DFT results

Measurements on MnBr2 (P-3m1) at ambient pressure find a density of 4.385 g/cm³ (298 K, specific gravity 25/4 C). rev-vdW-DF2 gives monoclinic manganese bromide (C2/m) (under an applied pressure of 1.5 GPa) an a of 6.538 Å, a unit cell dimension b of 3.776 Å, a length of lattice vector c of 6.005 Å, a theoretical density of 4.811 g/cm^3, a mean nearest-neighbour distance of 2.653 Å and a minimum first-shell distance around Mn of 2.653 Å. DFT-PBEsol predicts that W3MoO12 (I4mm) (-1.2% biaxial strain in the (001) plane) has an a of 7.434 Å, a length of lattice vector c of 7.970 Å, a theoretical density of 6.330 g/cm^3, a mean nearest-neighbour distance of 1.814 Å, a minimum first-shell distance around Mo of 1.727 Å and a longest Mo bond length in the first coordination shell of 1.877 Å. DFT-PBE predicts that orthorhombic ordered Sc0.625In0.375N (Pmm2) ([010] axis strained uniaxially by +2.4%) has an a of 3.241 Å, a unit cell dimension b of 9.415 Å, a length of lattice vector c of 6.418 Å, a theoretical density of 5.777 g/cm^3, a mean nearest-neighbour distance of 2.258 Å and a minimum first-shell distance around N of 2.209 Å. DFT-PBE gives In6GaAlN8 (Pm) (at 6 GPa) an a of 5.936 Å, a unit cell dimension b of 3.427 Å, a length of lattice vector c of 11.20 Å, a theoretical density of 6.542 g/cm^3, a mean nearest-neighbour distance of 2.052 Å and a minimum first-shell distance around Ga of 1.922 Å. DFT-PBEsol gives trigonal InCuAg2 (P3m1) (under biaxial strain of +0.75% in the (0001) plane) an a of 2.998 Å, a length of lattice vector c of 17.54 Å, a theoretical density of 9.589 g/cm^3, a mean nearest-neighbour distance of 2.726 Å, a minimum first-shell distance around Cu of 2.469 Å and a longest Cu bond length in the first coordination shell of 2.998 Å. DFT-PBE gives monoclinic ordered Ta0.75Nb0.25As0.75P0.25 (C2) (under biaxial strain of +1.6% in the (001) plane) an a of 4.940 Å, a unit cell dimension b of 11.84 Å, a length of lattice vector c of 4.828 Å, a theoretical density of 10.48 g/cm^3, a mean nearest-neighbour distance of 2.592 Å and a minimum first-shell distance around As of 2.605 Å. DFT-PBE predicts that rhombohedral ordered Mg0.5Zn0.5HfO3 (R3) has an a of 5.325 Å, a length of lattice vector c of 14.44 Å, a theoretical density of 7.624 g/cm^3 and a mean nearest-neighbour distance of 2.037 Å. DFT-PBEsol gives rhombohedral ordered Ge2Sn0.5Si0.5N4 (R3m) (under biaxial strain of +0.5% in the (0001) plane) an a of 5.882 Å, a length of lattice vector c of 14.43 Å, a theoretical density of 6.332 g/cm^3, a mean nearest-neighbour distance of 1.907 Å, a minimum first-shell distance around Si of 1.812 Å and a longest Si bond length in the first coordination shell of 1.890 Å.